DFT results

With transition-state theory on rev-vdW-DF2//r²SCAN+rVV10, we obtain for the ligand transfer F* + SiCl2(CH3)2 → Cl* + SiFCl(CH3)2, which hands Cl to a top Zr atom (originally bonded to 5 F and 3 O) on m-ZrO2(-111) fluorinated to 18.0 F per nm² (1.33 nm² surface cell) (remark: r2SCAN+rVV10 missed its lab check on barriers; the products lie above the transition state; the starting site has a lower form; the surface is metastable, as it has a lower form) a log10 of the rate per vacant site in s⁻¹ for barrier crossing from the gas phase, 1 Torr and 150 °C of -8.3, a log10 of the rate per vacant site in s⁻¹ for barrier crossing from the gas phase, 1 Torr and 250 °C of -6.7, a log10 of the rate per vacant site in s⁻¹ for barrier crossing from the gas phase, 1 Torr and 350 °C of -5.6, a log10(k/s⁻¹) from the adsorbed state at 150 °C of -1.4, a log10(k/s⁻¹) from the adsorbed state at 250 °C of 1.0 and a log10(k/s⁻¹) from the adsorbed state at 350 °C of 2.7.
With r2SCAN, we obtain for an In atom (bonded to 6 O; 3.70 Å from the defect) at an O vacancy (charge +2; the missing O was bonded to 3 In and 1 Zn; nearest metals In at 2.1 Å, Zn at 2.2 Å, In at 2.4 Å, In at 2.9 Å and Ga at 3.0 Å) in InGaZnO4 in the amorphous state (remark: such values missed their lab check, which had only other elements; a learned potential made the glass) a ¹¹⁵In nuclear quadrupole coupling constant (C_Q) of 180 MHz and an asymmetry η_Q of the quadrupole coupling tensor of 0.47.
With RPBE ΔSCF on r²SCAN+rVV10 geometries, we obtain for a surface Ru atom (bonded to H and 9 Ru; level with the adsorbate-free surface's top heavy atom; one of 4 alike) beside reacted Ru(EtCp)2 (split into C14H16Ru (on Ru) and 2 × H (on Ru)) on Ru(0001) (clean surface) (θ = 0.99 nm⁻²) (remark: its lab check passed, but had no case like this; other products may be lower) an E_B(Ru 3d5/2) (E_F = 0, calibrated to one experimental line) of 279.65 eV and a XPS chemical shift of Ru 3d5/2 from the substrate component of -0.35 eV.
Calculations on the etch step (*O)2SiF2 + HF(g) + HF(g) → (*O)SiF3 + *OH + HF(g) (HF breaking the Si-O back bond, with a second HF as the proton's relay; once the site has reacted with 1 HF) on amorphous SiO2 with 4.1 OH per nm² (at a site where one Si atom starts bonded to F at 1.57, F at 1.57, O at 1.61, O at 1.61 Å, 1.45 nm² cell) with r²SCAN+rVV10 (remark: one patch of a glass that a learned potential made; one site of one small amorphous model; the surface is metastable, as it has a lower form) yield a length of the newly formed Si-F bond in the product of 1.57 Å and a length of the newly formed O-H bond in the product of 0.96 Å.
With HISS, we obtain for N on O's site in amorphous Ga-Zn oxide (Ga:Zn = 1:1) (at an O site originally bonded to Ga at 1.79 Å, Zn at 1.90 Å, Zn at 1.95 Å) (remark: a learned potential made the glass; not checked against measurements, and a related check on crystals missed; one site in one model; includes a lasting rearrangement of the glass) a (1+/1−) transition level below the conduction band of 1.60 eV and a (1+/1−) transition level above the valence band of 2.16 eV.
With LAK, we obtain for Al on Hf's site in a stack of monoclinic HfO2(001) between TaC(001) electrodes (2.2 Å from the electrode's outer plane at interface 1, at a site bonded to 1 C + 5 O, 7.5×10¹³ per cm²) (remark: one site in one model) a number of electrons the electrode gains from the defect, from Bader analysis of -0.26 and a Bader charge of the Al atom of 2.56 e.
With HSE06 band edges on the r²SCAN+rVV10 line-up, we obtain for ferroelectric t-BaTiO3(001) (P4mm) between (001)-oriented silver plates with no voltage across them (16 cation planes thick, ending in TiO2 below and BaO above, fcc Ag strained to fit the film, abrupt single-domain model, polarized toward the top interface) (remark: this method missed its lab check; carriers spilled into the film in r2SCAN+rVV10, so barriers and fields reflect a pinned band edge, not the interface) an electron injection barrier at the electrode from which the polarization points away of 0.30 eV, an n-type Schottky barrier with polarisation pointing towards the interface of 0.30 eV, a hole injection barrier at the electrode from which the polarization points away of 3.03 eV and a φ_Bp at the interface where P points from the film into the electrode of 3.03 eV.
With a collision-limit estimate on r²SCAN-D4//PBE0-D3(BJ) with Lindemann falloff, we obtain for the gas-phase reaction Mo(C6H6)(CO)3 → Mo(C6H6)(CO)2 + CO (remark: not checked against measurements) a log10(k_max / s⁻¹) at 300 °C in 100 Pa N2, with k_max an upper bound on the rate constant of -3.7.
Calculations on the band of the C-H stretch of CH2 bonded to C and N (the highest in wavenumber of 3 such; one mode per cell) at the reacting site after the step N-H* + Hf(NEtMe)4 → N-Hf(NEtMe)3* + HNEtMe on AlN(10-10) surface with each top-layer Al capped by one NH2 and each top-layer N by one H (cell area 0.9 nm²) with PBEsol (remark: the product may have lower forms) yield a mean bond length ⟨r⟩ of the stretching bonds of 1.108 Å.
With PBE0-D3(BJ)//ωB97X-D3(BJ), we obtain for the gas-phase reaction e + FeF2(CO)2 → CO⁺ + FeF2(CO) + 2e (remark: not checked against measurements) a thermodynamic threshold energy at 0 K of 14.51 eV.
With LAK on r²SCAN geometries, we obtain for an O atom (bonded to 4 Ga; to 3 Ga without the defect; 2.08 Å from the defect) at an O vacancy (charge +2; the missing O was bonded to 3 Ga; nearest metals Ga at 1.8 Å, Ga at 2.1 Å, Ga at 2.3 Å, In at 2.8 Å and Ga at 3.3 Å) in a-InGaZnO (In:Ga:Zn = 1:4:1) (remark: such values missed their lab check; a learned potential made the glass; includes a lasting rearrangement of the glass) an oxygen-17 quadrupolar coupling C_Q of -1.57 MHz.
With r²SCAN ΔSCF on r²SCAN+rVV10 geometries, we obtain for a Ga atom (bonded to 3 C, and to O of the surface) of intact adsorbed GaMe3 on clean (0001)-oriented α-Al2O3 surface (θ = 0.73 nm⁻²) (remark: its lab check passed, but had no case like this; its calibration, in a metal, may not carry over; at best metastable, as a reacted form is lower) a Ga 2p3/2 binding energy (referenced to the vacuum level of the adsorbate-free surface, calibrated to one measured line) of 1122.70 eV.
With r²SCAN+rVV10 on rescaled rev-vdW-DF2 geometries, we obtain for N diffusion toward the bulk at the Rh(110) surface (nitrogen coverage 1.6 nm⁻², from the most favorable site on the surface to the most favorable one at most 2.15 Å beneath it) a ZPE-uncorrected overall barrier of 0.93 eV.
Calculations on polar orthorhombic (Pca21) HfO2 with Ti on 18.8% of the cation sites (stress-free, one quasi-random Hf26Ti6O64 cell) with PBEsol (remark: not checked against measurements) yield a cell parameter a of 5.203 Å, a unit-cell edge b of 4.959 Å and a unit-cell parameter c of 5.000 Å.
With LDA on r²SCAN+rVV10 geometries, we obtain for a free-standing (111) slab of polar orthorhombic (Pca21) HfO2 with 2 cation layers (polar c axis, coverage of 4 H2O per 45 Å² on each face) (remark: not checked against measurements; includes the effect of the field from its faces' net charge) a slab energy in excess of the bulk crystal and free H2O at 0 K, divided by the total area of both surfaces of -0.688 J/m2 and a total energy referenced to the bulk monoclinic (P21/c) crystal and isolated H2O molecules at T = 0 K of -433.9 meV per cation.
With r2SCAN, we obtain for wurtzite Al0.67Sc0.33N with B on 16.7% of the cation sites ((0001) film at -3% biaxial strain, one quasi-random Al24Sc16B8N48 cell) (remark: not checked against measurements) a cell parameter a of 3.124 Å and a unit-cell parameter c of 5.016 Å.
With r2SCAN, we obtain for interstitial N at the (211) TB in C11b-type WSi2 (solute coverage of one atom per 0.85 nm²) (remark: not checked against measurements) a change in Griffith work of interfacial separation per solute atom (Rice-Wang, negative if embrittling), solute at the energetically preferred site on either fracture surface of -1.78 eV, a change in ideal work of separation per area, solute in its most stable free-surface site on either side of -0.33 J/m2 and a fracture-surface segregation energy, lowest over the sites of both surfaces, relative to interstitial solute in bulk WSi2 (negative = attractive) of -4.10 eV.
Calculations on Fe_Zn in zinc telluride with r²SCAN+rVV10 with HSE06 band edges (remark: spin-orbit coupling matters here, and is left out; less sure for a partly filled d or f shell; this method missed its lab check) yield a (1+/0) donor level above the valence band of 0.34 eV, a (1+/0) donor level below the conduction band of 1.98 eV, a (0/1−) acceptor level above the valence band of 1.52 eV and a (0/1−) acceptor level below the conduction band of 0.80 eV.
Calculations on the first transition state in the aqueous cleavage of the Si-Si bond of SiH(GeH3)(SiH3)-SiH3 (a cluster model of SiGe) by F⁻ (3 further explicit waters, etchant at 1 mol/L, associative path; at this point: Si-F forms) with B3LYP-D4/C-PCM yield a length of the Si–Si bond to the leaving group of 2.339 Å, a magnitude of the imaginary wavenumber of 83 cm⁻¹, an internuclear distance of the nascent Si–F bond of 2.094 Å and a ∠(forming bond, bond to LG) of 87 degrees.
Calculations on zirconium-doped wurtzite Al0.75Sc0.25N (6.25% of the cation sites) with 2.08% compensating cation vacancies ((0001) film, +1% biaxial strain, one Al32Sc12Zr3N48 SQS, single-domain) with PBEsol (remark: the same calculation in r2SCAN+rVV10 missed its lab check) yield an effective piezoelectric coefficient d33,f of a clamped film along the film normal of 19.05 pm/V.
Calculations on dissociative ionization of gas-phase SiF3(O2CH) by electron impact to give SiF2(O2CH)⁺ + F + 2e⁻ with ωB97M-V//ωB97X-D3(BJ) (remark: not checked against measurements) yield a thermodynamic threshold energy at 0 K of 13.94 eV.
Calculations on one added water molecule (whole or as two hydroxyls) in amorphous In-Ga-Zn oxide (In:Ga:Zn = 10:1:1) (at a site beside a void where it rests at charge 0 as two hydroxyls, with O bonded to In at 2.24 Å, In at 2.24 Å, In at 2.25 Å, and O bonded to Zn at 1.95 Å, In at 2.15 Å) with HSE06 (relaxed in HSE06) (remark: a learned potential made the glass; not checked against measurements, and a related check on crystals missed; one site in one model) yield an energy of two hydroxyls relative to the intact molecule of -0.31 eV.
Calculations on the gas-phase dissociative ionization e⁻ + MoCp(allyl)(CO)2 → MoCp(CO)2⁺ + allyl + 2 e⁻ with PBE0-D3(BJ)//ωB97X-D3(BJ) (remark: not checked against measurements; a ground state's spin is unsure) yield a thermodynamic threshold energy at 0 K of 10.27 eV.
Calculations on the gas-phase reaction ZnCl(SH) → ZnCl + SH with ωB97M(2)//PBE0-D3(BJ) (remark: not checked against measurements) yield a bond dissociation enthalpy at 298 K of 350.3 kJ/mol.
With r2SCAN, we obtain for nitrogen substituting for oxygen together with added hydrogen near the amorphous Al2O3/amorphous InGaZnO4 interface (a-InGaZnO4 side of interface 2, d = 2.7 Å) (remark: one site in one model; includes a wider rearrangement of the stack; an unsure charge correction; its depth differs with its charge; not checked against measurements) an energy to release H to an interstitial site 4.7 Å into amorphous InGaZnO4, Fermi level at the VBM of amorphous InGaZnO4 of -0.66 eV and a binding energy (positive if bound) relative to interstitial H 4.7 Å into the amorphous InGaZnO4, Fermi level at mid-gap of amorphous InGaZnO4 of -0.01 eV.
Calculations on the reaction Ta(CH3O)3N* + H* → Ta(CH3O)2N* + CH3OH* on N-terminated ε-TaN(10-11) with RPBE//rev-vdW-DF2 (remark: this method puts whole depositions too far uphill) yield a reaction energy E_rxn, non-interacting separate adsorbates of 0.84 eV.
With r²SCAN with HSE06 band edges, we obtain for S_O in hafnium zirconate (P-1) (ordered alloy, Wyckoff position 2i with 1 Hf, 2 Zr and 1 O neighbors at an average distance of 2.20 Å) a zero-phonon energy for electron capture at a centre of charge +2 of 3.02 eV, a lattice relaxation energy for electron capture by the +2 charge state of 2.04 eV, a mean phonon energy E_ph for capture of an electron by the +2 charge state of 45 meV, a Huang–Rhys factor S (lower bound, electron capture, q = +2) of 45.5, a classical barrier for nonradiative electron capture in the +2 charge state of 0.12 eV and a free-to-bound emission linewidth at 300 K (electron capture in charge state +2) of 0.85 eV.
With ωB97M-V//ωB97X-D3(BJ), we obtain for gaseous HfF4(OMe2) (name: (dimethyl ether)tetrafluorohafnium) (remark: not checked against measurements; the ion is at best metastable) a negative-ion vertical detachment energy of 1.60 eV.
Calculations on Sb on Si's site in zinc-blende GeSi (F-43m) (ordered model, charge +1, no free-carrier scattering, 1e20 defects/cm³) with r²SCAN + T-matrix and Boltzmann transport (remark: this method missed its lab check on dopants that give free carriers; the real, disordered material conducts heat much less well) yield a k_L (T = 200 K) of 72.6 W m-1 K-1, a k_L (T = 400 K) of 42.8 W m-1 K-1 and a k_L (T = 600 K) of 31.9 W m-1 K-1.
With rev-vdW-DF2, we obtain for an adlayer of CH on Mo(110) (1.12 nm² cell) a φ (coverage 0.9 nm⁻²) of 4.75 eV, a mean net charge per adsorbate from Bader analysis, coverage 0.9 per nm² of -0.98 e, a φ (coverage 3.6 nm⁻²) of 4.54 eV, a mean net charge per adsorbate from Bader analysis, coverage 3.6 per nm² of -0.97 e, a φ (coverage 5.3 nm⁻²) of 4.52 eV and a mean net charge per adsorbate from Bader analysis, coverage 5.3 per nm² of -0.93 e.
With RPBE ΔSCF on r²SCAN+rVV10 geometries, we obtain for a C atom (bonded to 3 H and N; one of 3 alike) of intact adsorbed NMe3 on Ir(111) (clean surface) (θ = 0.98 nm⁻²) (remark: not checked against measurements) a core-level C 1s binding-energy shift (relative to C bonded to 3 H and N in gaseous NMe3, after adding the adsorbate-free surface's work function) of -0.60 eV.
With CCSD(T)//ωB97X-D3(BJ), we obtain for gaseous SOF3 (name: trifluorooxosulfur) (remark: not checked against measurements) a vertical ionisation energy (VIE) of 11.50 eV, an IE_ad of 8.53 eV, an electron affinity at the fixed neutral geometry of 2.74 eV and a negative-ion vertical detachment energy of 5.41 eV.